At the r2SCAN level, the 193Ir Mössbauer effect in Ga₉Ir₂Mg₃ in Immm shows an isomer shift against Ir metal (Ir) of -0.62 mm/s.

At the r2SCAN level, the 193Ir Mössbauer spectrum of Y2Ni3IrSi4 in P-4m2 shows an isomer shift against Ir metal (Ir) of 0.46 mm/s.

At the r2SCAN level, the 193Ir Mössbauer effect in IrZr₂Hf in I-42m shows an isomer shift against Ir metal (Ir) of 2.57 mm/s.

At the r2SCAN level, the 193Ir Mössbauer effect in IrRuLa₂P₂O₂ in P-4m2 shows an isomer shift against Ir metal (Ir) of -0.28 mm/s.

According to r2SCAN, the 193Ir Mössbauer effect in Al₄IrGd₂Ge₂ in I4/mmm has an isomer shift against Ir metal (Ir) of 0.89 mm/s.

At the r2SCAN level, the 193Ir Mössbauer spectrum of Zr3IrPd in Cmcm shows an isomer shift against Ir metal (Ir) of 2.11 mm/s.

At the r2SCAN level, the 193Ir Mössbauer effect in Ir₂Ni₄Sr₃As₆ in Immm shows an isomer shift against Ir metal (Ir) of -0.65 mm/s.

At the r2SCAN level, the 193Ir Mössbauer spectrum of Zr6RuIr in I4/mmm shows an isomer shift against Ir metal (Ir) of 1.59 mm/s.